{"compound": "Hf8C4N", "space_group": "R-3m", "system": "(0001) surface, ending in 4 Hf over 4 C", "method": "DFT (r2SCAN)", "WF [eV]": 4.70}
{"compound": "SiAs4Se8", "space_group": "F-43m", "system": "As and Si on each other's sites, charge: 0", "method": "r²SCAN+rVV10", "defect formation energy E_form of a closely spaced antisite pair [eV]": 1.02}
{"compound": "Sr(NO2)2·H2O(100) surface", "space_group": "P21, monoclinic", "system": "outermost layer 2 O (out of O2H), subsurface 2 N (out of N2O), O (out of N2O), N, H (out of O2H) and 2 O, from the bulk band edges", "method": "hybrid DFT (HSE06)", "E_vac − E_CBM [eV]": 4.04}
{"compound": "chalcopyrite magnesium silicon diphosphide", "system": "Si(P)", "method": "r²SCAN with HSE06 band edges", "zero-phonon energy for hole capture at a centre of charge -1 [eV]": 1.24, "relaxation energy E_rel (hole capture, initial charge -1) [eV]": 0.24, "average phonon energy for hole capture in charge state -1 [meV]": 40, "lower bound on the Huang–Rhys factor S for hole capture in charge state -1": 6.1, "classical barrier ΔE_b for non-radiative hole capture in the -1 charge state [eV]": 1.02, "E_em (radiative h⁺ capture, initial charge -1) [eV]": 1.00}
{"compound": "β-gallia", "space_group": "C2/m, monoclinic", "system": "Zr diffusing interstitially, charge state +4", "method": "hybrid DFT (HSE06)", "remark": "In r2SCAN a form with the displaced host atom further from the guest, or the host further rearranged, lies up to 0.2 eV below the lowest compact form", "migration barrier along [0 1 0] [eV]": 1.42}
{"compound": "Ag4CdGe2S7", "space_group": "Cc", "system": "neutral S vacancy, site 4a at 0.16 0.34 0.54, S-rich", "method": "DFT (r2SCAN)", "unrelaxed formation energy E_f [eV]": 2.33, "change in total magnetic moment [μ_B]": 0.0}
{"compound": "CuNbTe2(001) surface", "space_group": "P21/m, monoclinic", "system": "outermost layer Cu, subsurface Te", "method": "DFT (r2SCAN)", "WF [eV]": 4.21}
{"compound": "pentaniobium trisilicide (Nb5Si3)", "space_group": "I4/mcm, tetragonal", "system": "(001) facet, outermost layer a half-occupied layer of Si, subsurface 2 Nb", "method": "DFT (r2SCAN)", "shift of the outer Si atoms toward the vacuum, relative to the slab midplane [Å]": -0.26}
{"compound": "HgIn4P4S(01-120) surface", "space_group": "R3m, rhombohedral", "system": "outermost layer In4P4S, subsurface Hg, from the bulk band edges", "method": "hybrid DFT (HSE06)", "E_vac − E_CBM [eV]": 4.63}
{"compound": "CaMgBr4", "space_group": "C2/m", "method": "r²SCAN+rVV10", "average volume per atom [Å³ per atom]": 29.4}
{"compound": "Ga8Ge", "space_group": "Fmmm", "system": "(010) surface, ending in 3 Ga over Ga2Ge", "method": "DFT (r2SCAN)", "γ_surf [J/m2]": 0.41}
{"compound": "Cs2NaCoF6(11-1) surface", "space_group": "C2/m, monoclinic", "system": "outermost layer Cs, subsurface F", "method": "r²SCAN+U", "local moment on the cobalt atoms nearest the surface [μ_B]": 3.12}
{"compound": "Ag2InAlTe4", "space_group": "I-4", "system": "(001) surface, ending in half a plane of AgIn over 2 Te, from the bulk band edges", "method": "r²SCAN+rVV10", "E_vac − E_CBM [eV]": 4.53}
{"compound": "InGaZnO4", "space_group": "P2/m", "system": "Mg on Zn's site next to a vacancy of O, an ordered alloy", "method": "hybrid DFT (HSE06)", "association energy (positive if bound) for Mg(Zn)⁰ + Vac(O)²⁺ → (Mg(Zn)-Vac(O))²⁺ [eV]": -0.38, "association energy (positive if bound) for Mg(Zn)⁰ + Vac(O)⁰ → (Mg(Zn)-Vac(O))⁰ [eV]": -0.42}
{"compound": "sulvanite-type copper vanadium selenide", "system": "Si(V), under the most favorable growth conditions for the defect", "method": "r²SCAN with HSE06 band edges", "remark": "further charges may be stable", "energy of formation for net charge +1 with the electron chemical potential at the VBM [eV]": 1.72, "energy of formation for net charge 0 with the electron chemical potential at the VBM [eV]": 1.46, "energy of formation for net charge -1 with the electron chemical potential at the VBM [eV]": 1.78}
{"compound": "3R beta-copper thiocyanate", "system": "Cl(S), equilibrated with the crystal's decomposition phases", "method": "r²SCAN with HSE06 band edges", "energy of formation for net charge +1 with the electron chemical potential at the VBM [eV]": 1.80, "energy of formation for net charge 0 with the electron chemical potential at the VBM [eV]": 1.13, "energy of formation for net charge -1 with the electron chemical potential at the VBM [eV]": 1.89}
{"compound": "Fe0.5Sc0.5F3", "space_group": "R-3c, rhombohedral", "system": "random substitutional alloy", "method": "r²SCAN+U", "energy of mixing [meV/atom]": 7.6, "symmetric Margules parameter W [eV per shared site]": 0.121, "net magnetic spin moment μ_spin [Bohr magnetons per atom]": 0.00, "density [g/cm³]": 3.17, "relative excess volume V^E/V_Vegard [%]": -2.0}
{"compound": "zinc-blende ZnSe", "space_group": "F-43m, cubic", "system": "Al(Zn)-N(Se)", "method": "hybrid DFT (HSE06)", "association energy (positive if bound) for Fermi energy at the valence band edge [eV]": 1.01, "association energy (positive if bound) for Fermi energy at mid-gap [eV]": 1.01, "association energy (positive if bound) for Fermi energy at the conduction band edge [eV]": 1.01, "association energy (positive if bound) for neutral pair from neutral constituents [eV]": 3.43}
{"compound": "CrSeI", "space_group": "Cmcm, orthorhombic", "method": "r²SCAN+rVV10", "ionization potential of the 2D sheet [eV]": 5.88, "monolayer electron affinity χ [eV]": 5.33, "single-layer total magnetization [μB per formula unit]": 3, "layer thickness between outermost atomic planes [Å]": 6.05, "single-layer strain on separation from the parent crystal [%]": 0.0, "bulk interlayer spacing [Å]": 9.39}
{"compound": "zirconium orthosilicate (ZrSiO4)", "space_group": "I41/amd, tetragonal", "system": "La(Zr)-N(O)", "method": "hybrid DFT (HSE06)", "remark": "La_Zr–N_O(+5) may not be converged; the host may rearrange around La_Zr–N_O(+5)", "magnetic moment (q = +5) [μ_B]": 1}
{"compound": "Mn2Ga5", "space_group": "P4/mbm", "system": "(100) surface, ending in half a plane of Ga over Ga and Mn", "method": "DFT (r2SCAN)", "shift of the outer Ga atoms toward the vacuum, relative to the slab midplane [Å]": 0.20}
{"compound": "Ca3Si2P4(010) surface", "space_group": "P21/c, monoclinic", "system": "outermost layer Ca2P, subsurface P", "method": "DFT (r2SCAN)", "computed surface electronic gap [eV]": 1.14}
{"compound": "Ca2P2Se6", "space_group": "P21/c", "system": "(010) surface, ending in Se over Se and CaP, from the bulk band edges", "method": "hybrid DFT (HSE06)", "E_vac − E_CBM [eV]": 3.32}
{"compound": "titanite-type CaGe2O5(10-1) surface", "space_group": "C2/c, monoclinic", "system": "outermost layer a half-occupied layer of GeO2, subsurface O, from the bulk band edges", "method": "hybrid DFT (HSE06)", "E_vac − E_CBM [eV]": 3.35}